Calculations on Tl₃CdNa₄ [P-4m2, #115] (-2% (100) biaxial strain) with PBE yield a lattice constant c of 7.517 angstrom, a crystallographic density D_x of 6.391 g/cm3, a mean distance to the closest neighbouring atom of 3.208 angstrom, a smallest first-neighbour distance of cadmium of 3.183 angstrom, a longest Cd–X distance (X = first-shell neighbor) of 3.277 angstrom and a (100) out-of-plane strain of 1.117 %.